Simulation summary

formula  system  theory  remark  result
chlorinated α-Al2O3(0001) (5.1 terminal Cl/nm², 5.1 bridging OH/nm²)  surface Al atom (bonded to 3 O, and to N of the adsorbate; 2.2 Å below the adsorbate-free surface's top heavy atom) beside the adsorbed product of the step O-H* + SiH(NMe2)3 → O-SiH(NMe2)2* + HNMe2, coverage 0.73 per nm²  HSE06 ΔSCF on r2SCAN+rVV10 geometries  its lab check passed, but had no case like this; the product may have lower forms  Al 2p3/2 binding energy shift relative to the substrate peak -0.02 eV
HfSiO4 glass  reaction Hf-O + HBr → Hf-Br + H-O of one molecule with one Hf-O bond, at one 1.99 Å bond picked for a low transition state, with the attacked Hf bonded to 5 O, and the leaving O to 1 Si and 1 Hf at an angle of 109° to the bond  r2SCAN on r2SCAN+rVV10 geometries  barely checked against measurements; a learned potential made the glass; probably about 0.2 eV too low, to judge by coupled cluster on molecules; the search is unsure in glasses with a metal; the attacked bond doesn't fully break  reaction barrier measured from the free molecule and the empty glass 0.16 eV; ETS − E(lowest state of the molecule beside the bond) 0.29 eV
atomic oxygen adsorbed on rhodium (211) with oxygen preadsorbed at 7.9 atoms/nm²  1.78 nm² cell  optB88-vdW//rev-vdW-DF2  the same calculation in rev-vdW-DF2 missed its lab check on clean surfaces; the layer rearranges into a higher form than its reference, and a lower one may exist  ΔEf [H2O(g)/H2(g) reference] 0.87 eV
MgAl2O4 glass  one Kr atom, at one cell's bottleneck, in a ring of 4 Al, 2 Mg and 6 O atoms, centred 1.55 Å from the nearest atom of the undisturbed glass, closest contact Kr to Al 2.59 Å, at the transition state  r2SCAN+rVV10  a learned potential made the glass; bonds of the glass change; a lower path may be missing  QTAIM charge of Kr -0.05 e; largest single-atom displacement of the glass network 1.21 Å; glass strain energy 3.40 eV; locked-in strain energy following removal of the guest species 0.04 eV